{"compound": "Rb2Sc2Bi2Te", "space_group": "I4/mmm, No. 139", "method": "PET-OMat-S (machine-learned potential)", "compression modulus [GPa]": 21}
{"compound": "Ti2Ir3Ru3", "space_group": "P-3m1", "method": "MACE-MPA-0 (machine-learned potential)", "compression modulus [GPa]": 265}
{"compound": "antifluorite K2O", "space_group": "Fm-3m, No. 225", "method": "DFT-HSE06", "compression modulus [GPa]": 31}
{"compound": "ZnTe", "space_group": "Pnma, No. 62", "expt.": "ZnTe (zincblende, F-43m): bulk modulus = 51 GPa", "method": "rev-vdW-DF2", "compression modulus [GPa]": 20}